Simulation summary

Q: What does r2SCAN+rVV10 give for rhombohedral neodymium gallium borate (NdGa₃(BO₃)₄) [R32]?
A: The mass per unit volume is 5.03 g/cm3 and the energy above the convex hull of competing phases is 11 meV/atom.

Task: estimate the r2SCAN+rVV10 result for BaBi2O6 [P-31m].
Answer: mass per unit volume 6.98 g/cm3, energy above the convex hull of competing phases 8 meV/atom and cohesive energy (E_coh) 4.26 eV atom⁻¹

Q: What does r2SCAN+rVV10 give for AgSbS [Pnma]?
A: The mass per unit volume is 5.45 g/cm3, the energy above the convex hull of competing phases is 72 meV/atom and the cohesive energy (E_coh) is 3.12 eV atom⁻¹.

Task: estimate the r2SCAN result for rhombohedral Fe₆CoAl [R3̄m].
Answer: mass per unit volume 7.42 g/cm3, energy above the convex hull of competing phases 31 meV/atom, cohesive energy (E_coh) 4.67 eV atom⁻¹ and total DOS at the Fermi energy 0.46 per eV per atom

Q: What does r2SCAN+U give for tetragonal iron aluminate (FeAl₂O₄) [I4₁/amd]?
A: The mass per unit volume is 4.26 g/cm3 and the energy above the convex hull of competing phases is -7 meV/atom.
Experimentally, FeAl2O4 (hercynite, spinel, Fd-3m) has a density of 4.265 g/cm³ (298 K, X-ray diffraction).

Task: estimate the r2SCAN result for tetragonal Pr₂Co₃OsGe₄ [P4̄m2].
Answer: mass per unit volume 9.03 g/cm3, energy above the convex hull of competing phases 13 meV/atom and total DOS at the Fermi energy 0.49 per eV per atom

Q: What does r2SCAN give for rhombohedral Bi₆O₈S [R3̄]?
A: The mass per unit volume is 8.37 g/cm3, the energy above the convex hull of competing phases is 26 meV/atom and the cohesive energy (E_coh) is 3.80 eV atom⁻¹.

Q: What does r2SCAN+rVV10 give for monoclinic Al₂Si₂O₇ [C2/c]?
A: The mass per unit volume is 3.22 g/cm3, the energy above the convex hull of competing phases is 13 meV/atom and the cohesive energy (E_coh) is 6.56 eV atom⁻¹.
In the lab, Al2Si2O7 (metakaolinite) shows a density of 2.6 g/cm³ (298 K).

Task: estimate the r2SCAN+rVV10 result for hexagonal CeMgPt [P6̄2m].
Answer: mass per unit volume 8.89 g/cm3, energy above the convex hull of competing phases -43 meV/atom, cohesive energy (E_coh) 4.95 eV atom⁻¹ and total DOS at the Fermi energy 1.24 per eV per atom

Task: estimate the r2SCAN+U result for orthorhombic lanthanum ferrite.
Answer: mass per unit volume 6.60 g/cm3 and energy above the convex hull of competing phases -80 meV/atom
Measurements on it find a density of 6.631 g/cm³ (perovskite, from unit-cell volume).

Q: What does r2SCAN+U give for orthorhombic Sr₂Fe₂O₅ [Fmmm]?
A: The mass per unit volume is 4.94 g/cm3 and the energy above the convex hull of competing phases is 27 meV/atom.

Task: estimate the r2SCAN+rVV10 result for orthorhombic BaInSb [Pnma].
Answer: mass per unit volume 5.73 g/cm3, energy above the convex hull of competing phases 0 meV/atom, cohesive energy (E_coh) 3.47 eV atom⁻¹ and total DOS at the Fermi energy 0.08 per eV per atom

Q: What does r2SCAN give for monoclinic Ti₄N [C2/m]?
A: The mass per unit volume is 4.71 g/cm3, the energy above the convex hull of competing phases is 14 meV/atom, the cohesive energy (E_coh) is 5.57 eV atom⁻¹ and the total DOS at the Fermi energy is 0.48 per eV per atom.

Task: estimate the r2SCAN+rVV10 result for orthorhombic CsAuTe [Pmma].
Answer: mass per unit volume 6.51 g/cm3, energy above the convex hull of competing phases -57 meV/atom and cohesive energy (E_coh) 3.16 eV atom⁻¹

Task: estimate the r2SCAN result for orthorhombic YNiSn₃ [Pbcm].
Answer: mass per unit volume 7.41 g/cm3, energy above the convex hull of competing phases 47 meV/atom, cohesive energy (E_coh) 4.11 eV atom⁻¹ and total DOS at the Fermi energy 0.46 per eV per atom

Task: estimate the r2SCAN result for hexagonal PaPt₂Al [P6₃/mmc].
Answer: mass per unit volume 14.23 g/cm3, energy above the convex hull of competing phases -28 meV/atom, cohesive energy (E_coh) 6.45 eV atom⁻¹ and total DOS at the Fermi energy 0.67 per eV per atom

Task: estimate the r2SCAN result for BeAl2SiN4 [I-42m].
Answer: mass per unit volume 3.25 g/cm3, energy above the convex hull of competing phases 50 meV/atom and cohesive energy (E_coh) 5.82 eV atom⁻¹

Task: estimate the r2SCAN+U result for monoclinic Li₄Ni₃Sn₃Sb₂O₁₆ [Cm].
Answer: mass per unit volume 5.72 g/cm3 and energy above the convex hull of competing phases 31 meV/atom

Q: What does r2SCAN give for Ruddlesden-Popper Ba2SnO4 [I4/mmm]?
A: The mass per unit volume is 6.60 g/cm3, the energy above the convex hull of competing phases is -30 meV/atom and the cohesive energy (E_coh) is 5.28 eV atom⁻¹.
Experimentally, Ba2SnO4 (I4/mmm) has a density of 6.4 g/cm³ (nanostructure, experimental, nanocrystalline powder, hydrostatic in toluene).

Q: What does r2SCAN give for Ti2ZnN [P63/mmc]?
A: The mass per unit volume is 5.59 g/cm3, the energy above the convex hull of competing phases is 39 meV/atom, the cohesive energy (E_coh) is 5.05 eV atom⁻¹ and the total DOS at the Fermi energy is 0.47 per eV per atom.

Q: What does r2SCAN+rVV10 give for monoclinic Ba₂SiTe₄ [P2₁/m]?
A: The mass per unit volume is 5.20 g/cm3, the energy above the convex hull of competing phases is 3 meV/atom and the cohesive energy (E_coh) is 4.04 eV atom⁻¹.
Measurements on it find a density of 5.22 g/cm³ (monoclinic).

Q: What does r2SCAN give for LaAuSn2 [P4/nmm]?
A: The mass per unit volume is 9.01 g/cm3, the energy above the convex hull of competing phases is 89 meV/atom, the cohesive energy (E_coh) is 4.10 eV atom⁻¹ and the total DOS at the Fermi energy is 0.43 per eV per atom.

Q: What does r2SCAN give for tetragonal YPd₂O₄ [I4₁/a]?
A: The mass per unit volume is 7.35 g/cm3, the energy above the convex hull of competing phases is -20 meV/atom, the cohesive energy (E_coh) is 5.19 eV atom⁻¹ and the total DOS at the Fermi energy is 0.34 per eV per atom.

Q: What does r2SCAN+rVV10 give for anti-Ruddlesden-Popper Ba₄Sb₂O?
A: The mass per unit volume is 5.35 g/cm3, the energy above the convex hull of competing phases is -62 meV/atom and the cohesive energy (E_coh) is 4.29 eV atom⁻¹.